Calculated properties

Q: What does TASK give for an N3-coordinated Ge that takes the place of an Al dangling-bond atom near the interface of Si3N4 deposited on polar-face Al0.25Ga0.75N (0.7 Å into the Al0.25Ga0.75N from interface 1, the metal face, (0001), of Al0.25Ga0.75N against Si3N4) (remark: one site in one model; shallow levels aren't counted; the defect moves or rebonds away from this site)?
A: The stable charge with the Fermi level at the VBM of Al0.25Ga0.75N is 2 e and the stable charge with the Fermi level at the CBM of Al0.25Ga0.75N is 0.00 e.